Calculated properties

N vacancy with added H near the Si₃N₄/Si(001) interface, depth in Si = 0.1 Å, relative to interface 1 by HSE06 hybrid DFT (remark: one site in one model; includes a wider rearrangement of the stack; not checked against measurements) => binding energy (positive if bound) relative to a free H atom (charge +1 before and after) 2.94 eV, binding energy (positive if bound) relative to a free H atom (charge 0 before and after) 3.43 eV, binding energy (positive if bound) relative to a free H atom (Fermi level at the VBM of Si) 3.08 eV, binding energy (positive if bound) relative to a free H atom (Fermi level at mid-gap of Si) 3.43 eV, binding energy (positive if bound) relative to a free H atom (Fermi level at the CBM of Si) 3.11 eV
wurtzite GaN in P63mc, Nb on Ga's site, charge +2 by r2SCAN meta-GGA => on-site force constant of Nb (softest direction) 31.7 eV/Å², on-site force constant of Nb (intermediate direction) 35.8 eV/Å², on-site force constant of Nb (stiffest direction) 35.8 eV/Å²